Calculated properties

| Formula | Symmetry | Case | Method | Remark | Result |
|---|---|---|---|---|---|
| Ag2GeSSe2 | Imm2 | - | r²SCAN+SOC | - | electronic density of states near the Fermi level (within about 0.2 eV) 0.140 states/eV per atom |
| NaBaSeF | No. 129 | same cell size and shape as NaBaTeF | hybrid DFT (HSE06) | - | calculated energy band gap 3.2 eV |
| Cd2Mg3ZnS2Se4 | P1 | - | DFT (PBEsol) | - | static εr 9 |
| Sr2PtNi3 | No. 166 | - | DFT (r2SCAN) | without LO-TO splitting | highest Γ-point phonon frequency 190 cm-1 |
| Ba3Lu2O6 | I4/mmm | - | DFT (r2SCAN) | - | ΔHf -3.3 eV per atom |
| Ga2AlInAs3Sb | No. 8 | (100) plane strained biaxially by +2% | HSEsol+SOC | - | calculated energy band gap 0.6 eV |
| CuAl3Sb2Te2 | P-4m2 | - | PET-OMAD-S (machine-learned potential) | - | bulk modulus B 54 GPa |
| SiGeO4 | No. 30 | - | rMS-RPBEl | - | ΔHf -1.9 eV per atom |